When a neutral Ir-site vacancy ($\mathrm{V_{Ir}}$) in rhombohedral Ca$_2$Ir$_3$Si in R-3m (24-atom cell, chemical potentials of the pure elements) is calculated with GGA-PBEsol, the energy of formation is 1.4 eV.